Simulation summary

trigonal CdZrBr6 in P-31c; r2SCAN+rVV10; V/N: 31.0 Å3/atom
β-nickel pyroarsenate; r2SCAN+U; elastic shear modulus: 55 GPa; tensile modulus: 145 GPa
VMnCoGa in F-43m, no spin; DFT-r2SCAN; ΔEf: -0.19 eV atom⁻¹
rhombohedral TlPrS2 in R-3m; DFT-r2SCAN; V/N: 28.7 Å3/atom
Pt2Te in Pnma; DFT-r2SCAN; net magnetic moment μ: 0.00 μB per atom
BaYCuS3 in Cmcm; DFT-r2SCAN; ΔEf: -2.00 eV atom⁻¹
cubic aluminum fluoride in Pm-3m, (211) surface plane; DFT-r2SCAN; surface energy per unit area: 1.05 J m-2
orthorhombic Sc5Sn2Bi2 in Cmce; r2SCAN+rVV10; net magnetic moment μ: 0.12 μB per atom
cubic quadruple perovskite SrMn7O12, (110) surface plane; DFT-r2SCAN; surface energy per unit area: 1.18 J m-2
cubic Pr4OsAg in F-43m; r2SCAN+rVV10 (remark: with most of the surface rearranged); elongation of the Wulff polyhedron: 1; flatness of the crystal's equilibrium form: 1; Wulff area fraction of the main facet family: 34 %; mean specific surface energy of the Wulff polyhedron: 1.09 J m-2; 5 nm particle formation energy: 0.115 eV atom⁻¹; sphericity (Wulff construction): 0.98
monoclinic lanthanum oxyorthosilicate in P2_1/c; DFT-HSE06; static εr: 14.2
monoclinic FeSiB in C2/m; DFT-r2SCAN; maximum local magnetic moment: 1.08 Bohr magnetons; volume magnetization μ0M: 0.00 T; modulus of the electron spin polarization P(EF): 0.00 %; ferromagnetic stabilization energy relative to the lowest competing magnetic order: -44 meV per magnetic atom